{"formula": "bcc V", "xc": "r²SCAN", "average DOS within approximately ±0.2 eV of the Fermi level [states/eV per atom]": 1.663, "average v_F [10⁵ m/s]": 4.140, "isotropically averaged Drude plasma energy [eV]": 8.227, "mean ρ_0 × λ over crystal directions [10⁻¹⁶ Ω m²]": 3.512, "observed": "plasma energy = 5.29 eV (from infrared Drude fit, optical)"}
{"formula": "ScInN2", "sg": "P4/nmm", "xc": "GGA-PBEsol", "lowest zone-center optical phonon frequency (negative if imaginary) [cm⁻¹]": 114.1, "lattice thermal conductivity (κ_xx + κ_yy + κ_zz)/3 at 300 K [W/mK]": 12.82, "lattice contribution to the thermal conductivity normal to the c axis at 300 K [W/mK]": 14.50, "lattice thermal conductivity parallel to c (300 K) [W/mK]": 9.469, "average lattice thermal conductivity of the isotopically pure crystal at 300 K [W/mK]": 12.83}
{"formula": "GeSi3", "sg": "P3m1", "case": "-2% isotropic strain within the (0001) plane", "xc": "HSE06@PBE", "calculated band-gap energy [eV]": 0.87}
{"formula": "fcc Ag", "xc": "GGA-PBEsol", "K_0 [GPa]": 121, "observed": "bulk modulus = 101 GPa (fcc, 298 K)"}